First-principles data

We ran r2SCAN+rVV10//rev-vdW-DF2 on SiH2Cl2(ads) → SiHCl2(ads) + H(ads) on C54 TiSi2(111) (Si termination, CH3CH(CH3)O precoverage 4.4 nm⁻²) (surface cell area 1.36 nm²) (remark: the same calculation in rev-vdW-DF2 missed its lab check on clean surfaces' barriers; the surface itself rearranges; the layer rearranges into a lower form than its reference; an adsorbed state may be short-lived; the layer has a lower arrangement that the search missed; counts from the reactant's rearranged layer; the top may be too high, as its layer is in a higher form than the reactant's; the search may have missed a lower arrangement of the layer; getting through the layer probably has a higher barrier) and found that its activation barrier from the adsorbed reactant is 1.15 eV.
We ran r²SCAN on (211) cleavage of cubic SrF2 in Fm-3m (fluorite structure, cleaved between atomic layers 1.18 Å apart, both surfaces terminated by Sr and F) (remark: not checked against measurements; the clean faces are a reconstruction, which may need heat to form) and found that its relaxed work of separation (both faces together, in the 1×1 cell) is 1.344 J/m².
When a C atom (in C3H10NOSn; bonded to 3 H and Sn) of the adsorbed product of the step O-SnMe(NMe2)2* + H2O → O-SnMe(NMe2)(OH)* + HNMe2 (earlier: SnMe(NMe2)3 binds at O-H and loses NMe2 as HNMe2) on ZnO(0001) (wurtzite, hydroxylated, 5.6 bridging OH/nm²) (θ = 0.92 nm⁻²) is calculated with HSE06 ΔSCF on r2SCAN+rVV10 geometries (remark: not checked against measurements; the slab has an unscreened polarization field; the product may have lower forms), the core-level C 1s binding-energy shift (relative to C bonded to 3 H and Sn in gaseous SnMe(NMe2)3) is -2.18 eV.
We ran r2SCAN on HSE06 geometries on C on O's site next to Ga on Al's site in alpha-Al2O3 in R-3c (charge +3, spin 1/2, about C1 symmetry, nucleus: Al with 5 O at 1.76 to 2.08 Å and 1 C at 2.16 Å, 2.16 Å from the atom with the most spin) (remark: the isotropic part lacks core polarization) and found that its isotropic ²⁷Al hyperfine coupling a is 28.0 MHz and its axial ²⁷Al hyperfine coupling b (A∥ = a + 2b) is 4.79 MHz.
When the etch step Br2(g) → Br (on a further H) + Br (on the site's own Ge and its neighbour Ge), with the surface's Ge-Ge (the named bond) and Ge-H parted, which frees HBr (the first reaction of Br2 near the Ge-Ge dimer bond of (*Ge)2(*GeH)GeBr) on H-Ge(100) surface (2×1, 1 H on each dimer atom) (1.28 nm² surface cell) is calculated with r2SCAN+rVV10 (remark: so low a frequency is only rough), the lower bound on the transition state's imaginary frequency is 43 cm-1.
We ran r2SCAN+rVV10//rev-vdW-DF2 on the reaction Ni(cyclo[C(CHCH3)CHCHCHCH])(EtCp)* → Ni(EtCp)* + cyclo[C(CHCH3)CHCHCHCH]* on Al-terminated NiAl(100) (remark: the same calculation in rev-vdW-DF2 missed its lab check; a bond is so stretched that an adsorbate may be little more than its pieces) and found that its activation barrier from the adsorbed reactant is 0.72 eV.
When SiF2N(CH3)2(ads) → SiFN(CH3)2(ads) + F(ads) on HfSi(210) (Si termination, b < c < a setting) is calculated with r2SCAN+rVV10//rev-vdW-DF2 (remark: the same calculation in rev-vdW-DF2 missed its lab check), the activation barrier from the adsorbed reactant is 0.39 eV.
When the ligand redistribution RuF5(g) + SiCl4(g) → RuClF4(g) + SiCl3F(g) is calculated with ωB97X-D3(BJ), the Ru-Cl distance (new bond in the first product) is 2.14 Å, the Ru-Cl Mayer bond order (new bond in the first product) is 1.23, the Hirshfeld charge on the Ru in the first product is 0.91 e, the Si-F distance (new bond in the second product) is 1.58 Å, the Si-F Mayer bond order (new bond in the second product) is 1.18 and the Hirshfeld charge on the Si in the second product is 0.42 e.
We ran r²SCAN on Y migration by the vacancy mechanism in ZrN in Fm-3m (on Zr's site, paired with a vacancy of Zr) (remark: not checked against measurements; activation energies built on it missed their lab check) and found that its migration barrier (in all three dimensions) is 4.39 eV and its top of the highest hop in which the guest moves (above the lowest guest-vacancy pair) is 4.08 eV.
We ran DD-RSH-CAM on F on O's site in alpha-NbO2 in I41/a (on the 16f site with 3 Nb neighbours at a mean 2.08 Å) (remark: a lower state may be missing; a less sure level; may be too shallow; this method missed its lab check) and found that its transition level above valence band (+1/0) is 1.13 eV and its transition level below conduction band (+1/0) is 0.40 eV.
We ran HSE06-D3//r2SCAN+rVV10 on AlEt3 adsorbed on bare β-Si3N4(0001) (coverage 0.67 × 10¹⁴ cm⁻², molecular state) (remark: not checked against measurements; counts from the monomer, though the vapour can be largely dimers; the surface is metastable, as it has a lower form; at best metastable, as a reacted form is lower in r2SCAN+rVV10) and found that its adsorption energy (negative if bound) is -4.56 eV.
When a random distribution of Ga on the Al sublattice of cubic Al in Fm-3m (defect-to-lattice-site ratio 5.8:100, frozen ions, orientationally averaged) is calculated with LDA + Kubo-Greenwood on PBEsol geometries (remark: the extrapolation to zero broadening is over 20% unsure), the residual resistivity is 1.1 μΩ cm and the residual resistivity per defect concentration is 0.19 μΩ cm per % of sites.
We ran RPBE//rev-vdW-DF2 on MoOCl4(ads) → MoCl4(ads) + O(ads) on MoSi2(112) (tetragonal, Si termination, Cl precoverage 6.5 nm⁻²) (surface cell area 1.24 nm²) (remark: the surface itself rearranges; the layer rearranges into a higher form than its reference, and a lower one may exist; may include a further rebuilding of the surface; the barrier may be far too high, as the top wasn't joined to the reactant; any barrier to entering the layer is left out; no saddle, as the path falls straight to the products) and found that its energy of the proposed path's top relative to the gas-phase reactant is 2.23 eV.
When Si-C bond rupture in the Si(OH)3-CH2F model cluster by acid hydrolysis with H3O⁺(aq), representing a pristine or plasma-processed low-k film (with 3 extra explicit water molecules and 1 M etchant, via an associative route) is calculated with r2SCAN-D4/SMD//B3LYP-D4 (remark: this method missed its lab check; the change with temperature is unreliable; probably too high, as the hydronium must stay beside the bond), the log10 of the Eyring rate per bond in s⁻¹ (80 °C, 1 mol/L of etchant) is -14.8 and the log10 of the Eyring rate per bond in s⁻¹ (160 °C, 1 mol/L of etchant) is -11.4.
When the reaction Mg-O-H* + GaMe3 → Mg-O-GaMe2* + CH4 (next cycle's ligand exchange; following O-H* + MgCp2 → O-Mg(C5H5)* + CpH and then O-Mg(C5H5)* + H2O → O-Mg(OH)* + CpH; the grafted Mg is bonded to two O and one OH of the surface) on α-cristobalite SiO2(101) with a single-silanol density of 4.9 nm⁻² (1.63 nm² supercell) is calculated with r2SCAN+rVV10 (remark: the starting surface has a lower form), the highest occupied level of the slab (before the step, relative to vacuum) is -7.20 eV, the lowest unoccupied level of the slab (before the step, relative to vacuum) is -1.58 eV and the change in the cell's outward dipole (at the transition state, from the surface before the step) is -0.06 e Å.
When AbbA CbbC stacking of GaSe-type Ga2SeTe (Se-Ga-Ga-Te from the bottom) on GaSe-type Ga2SeTe (Te-Ga-Ga-Se from the bottom) (sites labeled bottom to top, uppercase for anions and lowercase for cations) is calculated with HSE06-D3(BJ) on r2SCAN+rVV10 geometries (remark: not checked against measurements; sensitive to the layer spacing, which this method didn't relax), the energy relative to AbbA BaaB stacking is -15.88 meV per unit cell.
When an N atom (in C6H14N; bonded to 2 C, and to 2 Co of the surface) of the adsorbed product of the step SiH3(NiPr2) → SiH3* + NiPr2* on bare Co(0001) (coverage 1.19 per nm²) is calculated with r2SCAN on r2SCAN+rVV10 geometries (remark: the product may have lower forms), the Bader charge of N (ground state) is -1.11 e, the Bader charge of N (with the core hole, counting its charge) is -1.13 e and the adsorbate's gain of Bader electrons with the core hole (which overstates the charge transfer) is 0.67.
We ran HSE06 on a vacancy on the O sublattice in cubic MgO in Fm-3m (spin-polarized, total moment 0 μB at charge state +2 and 1 μB at charge state +1) (remark: such energies were too low in their lab check) and found that its vertical emission energy if radiative (electron capture at charge +2) is 2.72 eV, its vertical photoionization energy (electron release from charge +1) is 5.19 eV, its vertical emission energy if radiative (hole capture at charge +1) is 1.35 eV and its vertical photoionization energy (hole release from charge +2) is 3.82 eV.
We ran HSE06 on r2SCAN+rVV10 geometries on antipolar orthorhombic (Pbca) HfO2 with La on 12.5% of the cation sites and compensating vacancies on 3.12% of the O sites, with the dopants clustered on neighbouring sites (supercell of Hf28La4O62, σij = 0 for all components) (remark: not checked against measurements) and found that its calculated band gap (counting any defect levels) is 5.5 eV.
We ran PBEsol on HSE06 geometries on a defect pair of Al replacing Si and B replacing Si in sinoite (Si2N2O) (Q = 0, S = 1, ~C1) and found that its net spin on all the Al atoms is 0.00 electrons, its net spin on all the B atoms is -0.01 electrons, its net spin on all the N atoms is 1.75 electrons, its net spin on all the O atoms is 0.24 electrons and its net spin on all the Si atoms is 0.02 electrons.
We ran RPBE on Ag diffusion in bulk Ru (remark: the same calculation in r2SCAN missed its lab check) and found that its activation energy including any defect formation is 4.45 eV.
When a defect pair of S replacing P and a vacancy on the P sublattice in zinc-blende InP in F-43m (charge +1, spin 1/2, about C1 symmetry, nucleus: P with 4 In at 2.54 to 2.58 Å, 6.43 Å from the atom with the most spin) is calculated with HSE06 (remark: this charge is never the stable one; the isotropic part lacks core polarization), the isotropic ³¹P hyperfine coupling a is 129 MHz and the axial ³¹P hyperfine coupling b (A∥ = a + 2b) is 15.9 MHz.
We ran r²SCAN on wurtzite CdSe (P6₃mc) in which 1.39% of the Se sites hold Br, a dopant density of 2.4×10²⁰ cm⁻³ (neutral dopants in a periodic supercell, lattice constants fixed at the undoped r2SCAN+rVV10 values, without SOC) (remark: not checked against measurements) and found that its dopant scattering potential for electrons (rms matrix element times cell volume, between states 0.30 Å⁻¹ apart and 0.56 eV from the band edge) is 99 eV Å³.
When a defect pair of a vacancy on the Hf sublattice and the H interstitial in m-HfO2 (net spin moment: 0 μB for charge +1, 1 μB for charge 0, metastable defect configuration for charge 0) is calculated with DD-r2SCAN (remark: a lower electronic state was found; such values missed their lab check), the vertical emission energy if radiative (electron capture at charge +1) is 0.41 eV.